Computed values

| compound | system | theory | remark | shortest bond from adsorbate N to surface Hf [Å] | shortest hydrogen bond (N-H···F, from the adsorbate's H to the acceptor) [Å] | largest change in N-H bond length on adsorption [Å] |
|---|---|---|---|---|---|---|
| NH<sub>3</sub>/fluorinated m-HfO<sub>2</sub>(-111) (18.3 F nm⁻²) | molecular adsorption, coverage 0.76 nm⁻² | r2SCAN+rVV10 | the surface is metastable, as it has a lower form; a bond of the surface opens | 2.36 | 1.90 | 0.006 |